AlZn$_2$Pt$_4$La (R-3m), neutral point defect Pt$_{La}$, relative to the pure elements, supercell of 32 atoms
functional: SevenNet-l3i5 (machine-learned potential)
E$_{form}$: 3.71 eV

LaY2AlC (P4/mmm), neutral La vacancy, 40-atom cell, from the pure elements
functional: r2SCAN meta-GGA
E$_{form}$: 3.58 eV

TaW3Mo4 (Pmmm), neutral W vacancy (site 1 of 2), 32-atom cell, from the pure elements
functional: DFT (PBEsol)
E$_{form}$: 3.81 eV

LaYSc6 (P-6m2), neutral Sc vacancy (site 2 of 2), 24-atom cell, from the pure elements
functional: r²SCAN+SOC
remark: doubtful: it includes the strain energy of another functional's geometry
E$_{form}$: 1.51 eV

Ir$_9$HfSc$_2$ (P4/mmm), neutral point defect N$_{i}$, relative to the pure elements, supercell of 24 atoms
functional: TM
remark: doubtful: it includes the strain energy of another functional's geometry
E$_{form}$: 0.83 eV

MoV$_{11}$ (Immm), neutral point defect Vac$_{V}$ (site 1 of 5), 24-atom host supercell, Mo-rich regime
functional: MACE-MPA-0 (machine-learned potential)
E$_{form}$: 2.79 eV

Al$_2$CuMo (Cmmm), neutral point defect N$_{i}$, relative to the pure elements, supercell of 32 atoms
functional: DFT-LDA
remark: doubtful: it includes the strain energy of another functional's geometry
E$_{form}$: -1.19 eV

MgZn7S4Se4 (P1), neutral Se vacancy (site 2 of 4), 32-atom cell, from the pure elements
functional: r2SCAN meta-GGA
E$_{form}$: 3.67 eV

Zr3MoRu2Si3 (Cm), neutral Si-on-Ru antisite, 27-atom cell, from the pure elements
functional: r²SCAN+D3(BJ)
E$_{form}$: 1.67 eV

Ti$_3$Cu$_2$O$_8$ (C2/m), neutral point defect Li$_{i}$, relative to the pure elements, supercell of 26 atoms
functional: HSE06 hybrid DFT
remark: not the ground state; doubtful: it includes the strain energy of another functional's geometry
E$_{form}$: -1.95 eV

SrCaNI (R3m), neutral Sr-on-Ca antisite, 28-atom cell, from the pure elements
functional: MACE-MPA-0 (machine-learned potential)
E$_{form}$: 0.14 eV

InCo$_2$Sc (P4/mmm), neutral point defect V$_{Sc}$, relative to the pure elements, supercell of 32 atoms
functional: HSE06 hybrid DFT
remark: doubtful: it includes the strain energy of another functional's geometry
E$_{form}$: 4.37 eV

SnSi$_3$ (P-4m2), neutral point defect V$_{Si}$ (next to 2 Si and 2 Sn), 32-atom host supercell, Si-rich regime
functional: DFT (PBEsol)
E$_{form}$: 1.61 eV

Al$_8$NiSc$_2$ (P4/mmm), neutral point defect Ni$_{i}$, relative to the pure elements, supercell of 44 atoms
functional: HSE06 hybrid DFT
remark: doubtful: it includes the strain energy of another functional's geometry
E$_{form}$: -0.45 eV

Zn$_3$HgTe$_4$ (Pm), neutral point defect V$_{Te}$ (site 3 of 4), relative to the pure elements, supercell of 32 atoms
functional: HSE06 hybrid DFT
remark: doubtful: it includes the strain energy of another functional's geometry
E$_{form}$: 2.14 eV

AgCaF$_3$ (R3c), neutral point defect Cu$_{i}$, relative to the pure elements, supercell of 30 atoms
functional: r2SCAN meta-GGA
E$_{form}$: 2.46 eV

Zr5In3 (P63/mcm), neutral In vacancy, 32-atom cell, In-rich
functional: SevenNet-0 (machine-learned potential)
E$_{form}$: 2.09 eV

Ti4AlGeC2 (P-6m2), neutral Ge vacancy, 32-atom cell, from the pure elements
functional: r2SCAN meta-GGA
E$_{form}$: 2.25 eV

Si$_6$CGe$_5$ (C222), neutral point defect V$_{Si}$ (next to 4 Ge), relative to the pure elements, supercell of 24 atoms
functional: r2SCAN meta-GGA
remark: doubtful
E$_{form}$: 2.52 eV

CoIr$_4$ (C2/m), neutral point defect Co$_{Ir}$, 30-atom host supercell, Co-rich regime
functional: DFT (PBEsol)
remark: doubtful: it relaxed to a cell whose proportions differ from the given one's by over 8%
E$_{form}$: 0.18 eV

Mo$_{15}$Nb (Pm-3m), neutral point defect Nb$_{Mo}$ (site 1 of 4), 32-atom host supercell, Nb-rich regime
functional: HSE06 hybrid DFT
remark: doubtful: it includes the strain energy of another functional's geometry
E$_{form}$: -0.55 eV

Rh$_6$Ti$_2$B (Fm-3m), neutral point defect V$_{Ti}$, relative to the pure elements, supercell of 36 atoms
functional: DFT (PBEsol)
remark: doubtful
E$_{form}$: 4.87 eV

In$_2$ZnSr$_2$ (C2/m), neutral point defect V$_{Sr}$ (8-fold site), relative to the pure elements, supercell of 30 atoms
functional: DFT (PBEsol)
E$_{form}$: 2.19 eV

AuSnSb (P3m1), neutral Sn-on-Sb antisite, 27-atom cell, from the pure elements
functional: r²SCAN+SOC
remark: doubtful: it includes the strain energy of another functional's geometry
E$_{form}$: -0.03 eV

GaIn$_3$Se$_3$S, neutral point defect Se$_{S}$ in a sheet, relative to the pure elements, supercell of 32 atoms
functional: r2SCAN meta-GGA
E$_{form}$: 0.09 eV

Cu$_3$KSe$_2$ (C2/m), neutral point defect V$_{Se}$ (6-fold site), relative to the pure elements, supercell of 36 atoms
functional: DFT (PBEsol)
E$_{form}$: 2.18 eV

Pt$_6$Ir$_2$GeSi$_7$ (Pm), neutral point defect Pt$_{i}$, relative to the pure elements, supercell of 32 atoms
functional: r²SCAN+D3(BJ)-ATM
remark: doubtful: it includes the strain energy of another functional's geometry
E$_{form}$: 1.82 eV

CaB$_2$NbO$_6$ (R-3), neutral point defect Li$_{i}$, relative to the pure elements, supercell of 40 atoms
functional: PET-OMAD-S (machine-learned potential)
E$_{form}$: 0.67 eV

Sn$_3$Ge$_3$Si$_4$ (Cm), neutral point defect V$_{Ge}$ (next to 1 Ge and 3 Si), relative to the pure elements, supercell of 30 atoms
functional: HSE06 hybrid DFT
remark: doubtful: it includes the strain energy of another functional's geometry
E$_{form}$: 2.59 eV

Rb2PbTe2 (Ibam), neutral Rb vacancy, 30-atom cell, from the pure elements
functional: DFT-LDA
remark: doubtful: it includes the strain energy of another functional's geometry
E$_{form}$: 2.30 eV

Cd$_3$SSe$_2$ (P3m1), neutral point defect V$_{Se}$ (site 3 of 4), relative to the pure elements, supercell of 36 atoms
functional: HSE06 hybrid DFT
remark: doubtful: it includes the strain energy of another functional's geometry
E$_{form}$: 3.13 eV

Mg2CoZn3 (R-3m), neutral Zn-on-Mg antisite, 24-atom cell, from the pure elements
functional: OFR2
remark: doubtful: it includes the strain energy of another functional's geometry
E$_{form}$: 0.51 eV